Computed values

Compound; System; Theory; Normal kinetic energy of the Br atom at 16.19 fs [eV]; Normal kinetic energy of the Br atom at 33.79 fs [eV]; Normal kinetic energy of the Br atom at 53.59 fs [eV]; Normal kinetic energy of the Br atom at 77.79 fs [eV]; Normal kinetic energy of the Br atom at 110.79 fs [eV]
slab of Si(100)-(2×1) with each dimer atom capped by one H and 1.7 caps per nm² subsequently exchanged for Br; recoil ejection of Br from the surface, kick along the outward normal to the Br atom, which has 1 Br-Si bond to the surface and is outermost, 1.18 nm² cell at 0 K, one trajectory after a recoil of 4.947 eV; r2SCAN molecular dynamics; 4.13; 3.00; 2.02; 1.23; 0.79